DFT results

When gaseous Co(iPr-dad)2 (iPr-dad: 1,4-diisopropyl-1,4-diazabutadiene) is calculated with r2SCAN-D4//PBE0-D3(BJ), the energy of the broken-symmetry quartet relative to the broken-symmetry doublet is 37.8 kJ/mol.